pristine tungsten (110) substrate, O atom (bonded to 3 W of the surface) of adsorbed atomic O, adsorbate coverage of 0.88 per nm² / r2SCAN on r2SCAN+rVV10 geometries / ground-state QTAIM charge of O -1.16 e / Bader atomic charge q(O) in the core-hole final state, hole charge counted -0.78 e / number of electrons gained by the adsorbate on core-hole formation from Bader analysis, which overestimates the charge transfer 0.63
baddeleyite-type hafnium(IV) oxide, O_i-O_i complex, charge +2, atom: O with 2 O at 1.47 to 1.51 Å and 2 Hf at 2.29 to 2.54 Å, part of the defect / r²SCAN / O Bader charge q (ground state) -0.17 e
m-zirconium(IV) oxide, Pt_Zr defect, charge 0, atom: O with 3 Zr at 2.07 to 2.13 Å, 2.9 Å from the defect / r²SCAN / O Bader charge q (ground state) -1.29 e / change in O Bader charge relative to the perfect crystal 0.07 e
alpha-aluminum(III) oxide in R-3c, N_O-C_Al complex, in the q = -2 charge state / r²SCAN / O QTAIM charge (single atom, 2.7 Å from the defect centre, higher-valued of 2 site types there) -1.60 e / mean Bader charge on 2 O atoms at 2.8 Å from the defect centre -1.68 e / Bader charge on a single O atom at 2.9 Å from the defect centre -1.68 e / mean Bader charge on 2 O atoms at 3.1 Å from the defect centre -1.67 e / Bader charge on a single Al atom at 3.3 Å from the defect centre 2.52 e / Bader charge on a single O atom at 3.4 Å from the defect centre -1.64 e
α-cristobalite SiO2(101) surface with 2.4 OSi(CH3)3 and 2.4 OH groups per nm², O atom (in O2; bonded to O, and to C of the surface; accepting an H bond from O) of reacted O2 (turned into CH3O2 (with CH3 from the slab, on Si)), adsorbate coverage of 0.61 per nm² / r2SCAN on r2SCAN+rVV10 geometries (remark: one of several forms of this termination; other products may be lower) / ground-state QTAIM charge of O -0.62 e
ordered Hf0.5Zr0.5O2 in Pc, Al_Hf-Al_Hf complex, ferroelectric orthorhombic phase with alternating (001) planes of Hf and Zr, q = -2 / r²SCAN / O QTAIM charge (single atom, 3.7 Å from the defect centre, higher-valued of 2 site types there) -1.26 e / Bader charge on a single Hf atom at 4.3 Å from the defect centre 2.64 e / Bader charge on a single Zr atom at 5.3 Å from the defect centre 2.65 e
indium gallium zinc oxide in P2/m, Zn_Ga-Sn_In complex, row-ordered Ga/Zn, charge state 0, at the In site coordinated by 6 O (2.17–2.23 Å) / r²SCAN / Bader charge on a single O atom at 1.0 Å from the defect centre -1.29 e / Bader charge on a single Zn atom at 1.8 Å from the defect centre 1.33 e / Bader charge on a single O atom at 2.2 Å from the defect centre -1.29 e / mean Bader charge on 2 O atoms at 2.5 Å from the defect centre -1.29 e / mean Bader charge on 2 O atoms at 3.0 Å from the defect centre -1.29 e / mean Bader charge on 2 O atoms at 3.1 Å from the defect centre -1.29 e
metal-insulator-metal stack (amorphous HfO2, Ti3AlC(001) electrodes), O atom (bonded to 1 Al at 1.96 Å, 2 Hf at 2.12 to 2.16 Å and 1 Ti at 2.54 Å; 1.8 Å into the amorphous HfO2 from the electrode's outer plane) in a stack / r²SCAN (remark: one small model of the interface; the stack's own moments are left out) / ground-state QTAIM charge of O -1.54 e / electron gain on the core-hole atom in bands within about 1 eV of the Fermi level -0.02
gaseous tetrakis(tert-butoxo)hafnium (Hf(OtBu)4), O atom (bonded to C and Hf; one of 4 alike), gas phase, single molecule / r2SCAN on r2SCAN+rVV10 geometries / ground-state QTAIM charge of O -1.25 e / Bader atomic charge q(O) in the core-hole final state, hole charge counted -0.72 e / CLS_max − CLS_min for O 1s over like atoms (initial state) 0.06 eV
O(2×2)/Ru(0001) surface with hcp-site O at 1/4 ML coverage, surface O atom (bonded to H and 2 Ru; donating an H bond to O; 0.5 Å above the adsorbate-free surface's top heavy atom) beside reacted MeSO3H (split into CH3O3S (on Ru) and H (on O)), adsorbate coverage of 0.99 per nm² / r2SCAN on r2SCAN+rVV10 geometries (remark: other products may be lower) / ground-state QTAIM charge of O -1.13 e / Bader atomic charge q(O) in the core-hole final state, hole charge counted -0.78 e
molybdenum in Im-3m, O interstitial at the (112) CTB / r²SCAN / Q_Bader(O), lowest-energy fault site -1.29 e / d_min(O–X) at the minimum-energy site in the fault, X = any neighbouring atom 2.025 Å / Q_Bader(O), far from the fault -1.28 e / shortest bond length of O in the bulk-like region away from the fault 1.954 Å / defect relaxation volume away from the fault, in the bulk-like region 8.5 Å^3
Si(100)-(2×1), with one OH and one H on each dimer, and every OH on the same side of the row, O atom (in CH2O2; bonded to H and C) of reacted HCOOH (inserted into a surface Si-Si bond), coverage 0.85 per nm² / r2SCAN on r2SCAN+rVV10 geometries (remark: other products may be lower) / ground-state QTAIM charge of O -1.18 e / Bader atomic charge q(O) in the core-hole final state, hole charge counted -0.72 e / number of electrons gained by the adsorbate on core-hole formation from Bader analysis, which overestimates the charge transfer 0.26
monoclinic gallium sesquioxide, C_i defect, charge +2, atom: O with 1 C at 1.31 Å and 1 Ga at 1.99 Å, 1.3 Å from the defect / r²SCAN / O Bader charge q (ground state) -1.26 e / change in O Bader charge relative to the perfect crystal 0.04 e
monoclinic HfO2(010) between TiN(001) electrodes with 3.7 more O per nm², O atom (bonded to 1 Ti at 1.82 Å and 1 Hf at 1.95 Å with an angle of 119°; 1.9 Å into the monoclinic HfO2(010) from the electrode's outer plane) in a stack / r²SCAN (remark: one small model of the interface) / ground-state QTAIM charge of O -1.20 e / electron gain on the core-hole atom in bands within about 1 eV of the Fermi level 0.00
bixbyite In2O3 in Ia-3, Rh on In's site, charge 0, on the In site with 6 O at 2.18 Å, atom: O with 1 Rh at 2.08 Å and 3 In at 2.16 to 2.22 Å, 2.1 Å from the defect / r²SCAN / O Bader charge q (ground state) -1.18 e / change in O Bader charge relative to the perfect crystal 0.11 e
anatase titanium(IV) oxide in I4_1/amd, Y_Ti defect, charge -1, atom: O with 2 Ti at 1.91 to 1.93 Å and 1 Y at 2.24 Å, 2.2 Å from the defect / r²SCAN / O Bader charge q (ground state) -1.20 e / change in O Bader charge relative to the perfect crystal -0.04 e
wurtzite ZnO in P63mc, vacancy of Zn, charge -2 / r²SCAN / mean Bader charge on 3 O atoms at 2.2 Å from the defect centre -1.24 e / Bader charge on a single O atom at 2.3 Å from the defect centre -1.26 e / mean Bader charge on 2 Zn atoms at 3.1 Å from the defect centre 1.27 e / mean Bader charge on 10 Zn atoms at 3.2 Å from the defect centre 1.27 e
hexagonal La2O3 with a bare (0001) surface, surface O atom (bonded to 4 La; 1.0 Å below the adsorbate-free surface's top heavy atom) beside the adsorbed product of the step Hf(NMe2)4 → Hf(NMe2)3* + NMe2*, adsorbate coverage of 0.83 per nm² / r2SCAN on r2SCAN+rVV10 geometries (remark: the product may have lower forms) / ground-state QTAIM charge of O -1.35 e